Simulation summary

We ran HSE06 on Mo2MnCr2Fe (C2/m, monoclinic) and found that its density of states within about 0.4 eV of the Fermi energy is 0.781 states/eV per atom. When Y2Rh3Cu (R-3m, rhombohedral) is calculated with optPBE-vdW, the density of states within about 0.4 eV of the Fermi energy is 0.742 states/eV per atom. We ran OFR2 on a Co-for-Ge substitution (CoGe) in Cr3Ge (Pm-3n, cubic) (sublattice concentration 1/8) and found that its density of states within about 0.4 eV of the Fermi energy is 0.832 states/eV per atom. We ran r2SCAN on a P-for-Te substitution (PTe) in La2AsTe (R3m, rhombohedral) (sublattice concentration 1/13) and found that its density of states within about 0.4 eV of the Fermi energy is 0.509 states/eV per atom. When an Au-for-Cu substitution (AuCu) (site 2 of 2) in Cu3Zn (I4/mmm, tetragonal) (sublattice concentration 1/24) is calculated with LDA, the density of states within about 0.4 eV of the Fermi energy is 0.268 states/eV per atom. We ran r2SCAN on neutral Pd on the Zr site (PdZr) in ZrPd2 (I4/mmm, tetragonal) (27-atom supercell) and found that its density of states within about 0.4 eV of the Fermi energy is 0.495 states/eV per atom. When a W-for-Fe substitution (WFe) (site 2 of 4) in Fe13Ge3 (Pm-3m, cubic) (sublattice concentration 1/26) is calculated with BEEF-vdW, the density of states within about 0.4 eV of the Fermi energy is 0.862 states/eV per atom, the DOS spin polarization near E_F is -28.53 %, the total magnetic moment per cell is 51.39 μB and the largest local magnetic moment (spin contribution) is 2.631 μB. When ordered ZrFe4Si1.5Ge0.5 (Amm2, orthorhombic) is calculated with HSE06, the density of states within about 0.4 eV of the Fermi energy is 0.384 states/eV per atom, the DOS spin polarization near E_F is -24.69 % and the largest local magnetic moment (spin contribution) is 3.075 μB. When Cu6Ru6NbIr3 (P3m1, trigonal) is calculated with LDA, the density of states within about 0.4 eV of the Fermi energy is 0.809 states/eV per atom. We ran PBEsol on a neutral V vacancy (6-fold site) in V3Ni4Si4 (Immm) (33-atom cell) and found that its density of states within about 0.4 eV of the Fermi energy is 0.811 states/eV per atom, its DOS spin polarization near E_F is 2.13 % and its largest local magnetic moment (spin contribution) is 0.142 μB. We ran LDA on 1T-TiTe2 and found that its density of states within about 0.4 eV of the Fermi energy is 0.567 states/eV per atom. When Ca3Zn (Cmcm) is calculated with AM05, the density of states within about 0.4 eV of the Fermi energy is 1.098 states/eV per atom. We ran HSE06 on a Cu-for-Ni substitution (CuNi) in Ba3CaNi (R-3m, rhombohedral) (sublattice concentration 1/7) and found that its density of states within about 0.4 eV of the Fermi energy is 0.723 states/eV per atom. We ran r2SCAN on a Hf-for-Ti substitution (HfTi) in TiTaCo3Cu (R3m, rhombohedral) (sublattice concentration 1/4) and found that its density of states within about 0.4 eV of the Fermi energy is 1.212 states/eV per atom. When SrNi4Cu8 (I4/mmm, tetragonal) is calculated with r2SCAN, the density of states within about 0.4 eV of the Fermi energy is 0.602 states/eV per atom. We ran PBEsol on a Ge-for-Al substitution (GeAl) (next to 6 Al and 8 Ni) in PtNi2CuAl4 (P4mm, tetragonal) (sublattice concentration 1/16) and found that its density of states within about 0.4 eV of the Fermi energy is 0.341 states/eV per atom. When Fe3PtNi12 (Pmmm, orthorhombic) is calculated with r2SCAN, the density of states within about 0.4 eV of the Fermi energy is 0.769 states/eV per atom, the DOS spin polarization near E_F is -61.82 % and the largest local magnetic moment (spin contribution) is 3.191 μB. We ran OFR2 on MgIn5Se8 (I-4m2, tetragonal) and found that its density of states within about 0.4 eV of the Fermi energy is 0.222 states/eV per atom. We ran HSE06 on a Pt-for-Au substitution (PtAu) in ZrAuAl2 (P4/mmm, tetragonal) (sublattice concentration 1/8) and found that its density of states within about 0.4 eV of the Fermi energy is 0.331 states/eV per atom. When a Zn-for-Al substitution (ZnAl) in AuAl (Pnma, orthorhombic) (12.5% Zn-doped) is calculated with LDA, the density of states within about 0.4 eV of the Fermi energy is 0.233 states/eV per atom. We ran optB88-vdW on NbVMo2Se6Te2 (Imm2, orthorhombic) and found that its density of states within about 0.4 eV of the Fermi energy is 0.395 states/eV per atom, its DOS spin polarization near E_F is -16.04 % and its largest local magnetic moment (spin contribution) is 1.256 μB. When ScInMnSe3 (Cmcm, orthorhombic) is calculated with PBEsol (remark: not the ground state), the density of states within about 0.4 eV of the Fermi energy is 0.318 states/eV per atom, the DOS spin polarization near E_F is -31.65 % and the largest local magnetic moment (spin contribution) is 3.814 μB. We ran HSE06 on Zr2TaC2N (P3m1, trigonal) and found that its density of states within about 0.4 eV of the Fermi energy is 0.227 states/eV per atom. We ran HSE06 on a Se-for-N substitution (SeN) in Ti2N (P-3m1, trigonal) (sublattice concentration 1/9) and found that its density of states within about 0.4 eV of the Fermi energy is 0.435 states/eV per atom.